Calculated properties

MgPd9Zn2 (space group P4/mmm) was studied in r²SCAN, where its states at the Fermi level per eV per atom of its element (Pd 4d) equals 1.07 and its states at the Fermi level per eV per atom of its element (Zn 3d) equals 0.012. Within r²SCAN, Mn2Fe4GeSi (space group R-3m) is found to have an elastic constant (C11) of 296 GPa, an elastic constant (C12) of 86.7 GPa, an elastic constant (C13) of 48.4 GPa, an elastic constant (C33) of 339 GPa, an elastic constant (C44) of 70.7 GPa and an elastic constant (C14) of -54.3 GPa. Within r²SCAN, the 193Ir Mössbauer parameters of ScIrZn (space group Cmcm) is found to have an isomer shift against Ir metal (Ir) of 1.17 mm/s. Within r2SCAN+rVV10, RbLiTiSe3 (space group C2/c) is found to have an electron mass (at 12° from [101]) of 0.62 m_e and an electron mass (at 11° from [10−1]) of 1.2 m_e. Ti2Se9 (space group P-1) was studied in r2SCAN+rVV10, where its distance to the next valence band equals 0.04 eV. HoCo6Ge6 (space group P6/mmm) was studied in r²SCAN, where its colour CIELAB (L*) equals 74, its colour CIELAB (a*) equals -1, its colour CIELAB (b*) equals 0.00 and its colour CIELAB (C*) equals 1. Tl2PmP2S7 (space group C2/m) was studied in HSE06 (remark: 4f levels left out), where its theoretical band gap equals 3.03 eV. Tl2Cu3CrF12 (space group C2/m) was studied in r2SCAN+U, where its volume equals 15.2 Å³/atom. Within r2SCAN+U, Fe2AlO2(BO3) (space group Pbam) is found to have a field gradient Vzz (Al) of -1.38 ×10²¹ V/m², a field gradient's asymmetry (Al) of 0.84, a quadrupole coupling size (Al) of 4.89 MHz, a highest NQR line (Al) of 1.33 MHz, a field gradient Vzz (B) of 2.60 ×10²¹ V/m² and a field gradient's asymmetry (B) of 0.01. HfMn2Ge2 (space group I4/mmm) was studied in r²SCAN, where its electrons per atom (filled shells, Hf 5d) equals 3.1, its band centre from the Fermi level (filled shells, Hf 5d) equals -2.69 eV, its electrons per atom (filled shells, Mn 3d) equals 5.9, its band centre from the Fermi level (filled shells, Mn 3d) equals -2.28 eV, its electrons per atom (filled shells, Ge 4s) equals 1.3 and its band centre from the Fermi level (filled shells, Ge 4s) equals -9.88 eV. Within HSE06, K3IrF7 (space group Cm) is found to have a sizes of the largest moments within atomic spheres (Ir) of 0.54 μB. CaPd9In2 (space group P4/mmm) was studied in r²SCAN, where its nearest neighbours (Pd–Pd) equals 2.79 Å, its nearest neighbours (Pd–In) equals 2.81 Å and its nearest neighbours (Ca–Pd) equals 2.85 Å. Within r²SCAN, Ta5W4Mo (space group P4/mmm) is found to have a states at Fermi level with spin-orbit coupling of 0.76 per eV per atom. Y8PTe3Se3 (space group R-3m) was studied in r2SCAN+rVV10, where its permittivity at 633 nm (ε1) equals -2.7 and its permittivity at 633 nm (ε2) equals 9.5. TiCo4Ga3 (space group I4/mmm) was studied in r²SCAN, where its reflectance (450 nm) equals 52 %, its reflectance (550 nm) equals 50 %, its reflectance (633 nm) equals 48 % and its reflectance (650 nm) equals 47 %. Cu2CdGeTe2S2 (space group Fmm2) was studied in r²SCAN, where its electron mass (along a) equals 0.19 m_e, its electron mass (along b) equals 0.19 m_e and its electron mass (along c) equals 0.23 m_e. BaMnF6 (space group Fm-3m) was studied in r2SCAN+U, where its volume equals 21.1 Å³/atom. C12H10AgN5O3 (space group P-1) was studied in r2SCAN+rVV10, where its distance to the next valence band equals 0.01 eV. Within r²SCAN, NbIrGa (space group P-6m2) is found to have a states at Fermi level with spin-orbit coupling of 0.38 per eV per atom. Within r²SCAN, DyTl3 (space group Pm-3m) is found to have a bulk modulus of 56 GPa. Within r²SCAN, LiEu3O4 (space group Pnma) is found to have an interband ε2 (3 eV) of 1.3 and an interband ε2 (5 eV) of 1.9. Rb3V2Cl2F5 (space group I4/mmm) was studied in HSE06, where its theoretical band gap equals 4.50 eV. LiAc2RuO6 (space group C2/m) was studied in r²SCAN, where its volume equals 12.7 Å³/atom. K2SeBr4 (space group I4/mmm) was studied in HSE06, where its theoretical least direct gap equals 2.87 eV and its theoretical band gap with spin-orbit coupling equals 2.77 eV.